Simulation summary

[r2SCAN+rVV10] C(100) [Fd3̄m]/MgTe₂(100) [Pa3̄]: W_sep = 0.971 J/m², shortest film–substrate distance = 2.23 Å, interfacial dipole shift = 0.254 eV
[r2SCAN+rVV10] YZn(111) [Pm3̄m]/SrCaSn(001) [Pnma] (remark: this method failed a lab check: work of separation): W_sep = 1.62 J/m²
[r2SCAN+rVV10] Pnma TiSi(110) on F-43m InP(110) (remark: this method failed a lab check: work of separation): W_sep = 1.65 J/m²
[r2SCAN+rVV10] Ti₂Se(010) [Pnnm]/Ti₄O₅(101) [I4/m]: W_sep = 2.85 J/m², shortest film–substrate distance = 2.18 Å, work function difference (film minus the substrate) = 0.354 eV
[r2SCAN+rVV10] LaCuOS(001) [P4/nmm]/GeO₂(100) [P4₂/mnm]: W_sep = 0.567 J/m², shortest film–substrate distance = 2.04 Å, interfacial dipole shift = -0.836 eV
[r2SCAN+rVV10] Ru₅Si₃(110) [Pbam]/Ag(110) [Fm3̄m]: W_sep = 3.01 J/m², shortest film–substrate distance = 2.35 Å, work function difference (film minus the substrate) = 0.456 eV
[r2SCAN+rVV10] ThSe(100) [Fm3̄m]/MgTe₂O₅(010) [Pbcn] (remark: this method failed a lab check: work of separation): W_sep = 3.46 J/m²
[r2SCAN+rVV10] ScPdSb(110) [F4̄3m]/BaF₂(110) [Fm3̄m]: W_sep = 1.07 J/m², shortest film–substrate distance = 2.02 Å, interfacial dipole shift = 1.82 eV
[r2SCAN+rVV10] V(110) on Sc2O3(110) (bixbyite structure) (remark: this method failed a lab check: a work of adhesion's change between two substrates): W_sep = 2.00 J/m², work of adhesion (lesser of the work of separation and twice the metal surface energy) = 2.00 J/m², wetting angle = 108 degrees
[r2SCAN+rVV10] NbGe₂(101̄0) [P6₂22]/W(110) [Im3̄m]: W_sep = 4.14 J/m², shortest film–substrate distance = 2.48 Å, work function difference (film minus the substrate) = -1.16 eV
[r2SCAN+rVV10] I4/mmm TiAl3(112) on P-31m CaSb2O6(10-11), fit 4 (remark: this method failed a lab check: work of separation): W_sep = 2.51 J/m²
[r2SCAN+rVV10] Pn-3m SiC2N4(110) on F-43m CdTe(110): W_sep = 0.0961 J/m², shortest film–substrate distance = 2.25 Å, interfacial dipole shift = 0.0229 eV